| crystal | symmetry | system | method | result |
|---|---|---|---|---|
| NiInGe | F-43m | - | r2SCAN | wavelength at the reflectance minimum 700 nm; reflectivity at the dip 46 % |
| monoclinic SbSi | C2/m, no. 12 | Sb-121 Mossbauer data | r2SCAN+rVV10 | average isomer shift relative to InSb -1.40 mm/s |
| AgAl4 | R-3m | - | r2SCAN | cell volume per atom 16.2 Å^3/atom |
| monoclinic BiRbS3Zn | P2_1/m, no. 11 | - | r2SCAN+rVV10 | ΔEf -0.91 eV atom⁻¹ |
| monoclinic GaOSc3 | C2/m, no. 12 | - | r2SCAN | ΔEf -1.55 eV atom⁻¹ |
| Cs2AgClF8 | Immm | - | r2SCAN | b-axis hole effective mass 20 mₑ; hole mass along the a-axis 28 mₑ |
| mullite-type Al2Bi2Fe2O9 | - | - | r2SCAN+U | dNN(Al–O) 1.73 Å; dNN(Fe–O) 1.96 Å; dNN(Bi–O) 2.15 Å |
| trigonal F6GaRbSn | P3, no. 143 | Sn-119 Mossbauer data | r2SCAN | Sn IS vs. CaSnO3 or SnO2 4.03 mm/s; Sn Mössbauer ΔEQ 1.07 mm/s; electric field gradient (EFG) Vzz at tin nuclei -12.9 ×10²¹ V/m²; η of the EFG at Sn 0.00 |
| monoclinic CdCu2GeS3Se | Cm, no. 8 | - | r2SCAN | incompressibility 74 GPa |
| tetragonal AgAu3Ca2Sn4 | P-4m2, no. 115 | - | r2SCAN | wavelength at the reflectance minimum 610 nm; reflectivity at the dip 43 % |
| monoclinic Al2Ba | C2/m, no. 12 | - | r2SCAN | shortest Al–Al distance 2.67 Å; dNN(Ba–Al) 3.51 Å |
| rhombohedral La3O6Pb | R-3, no. 148 | - | r2SCAN | calculated Eg^dir (with SOC) 2.39 eV |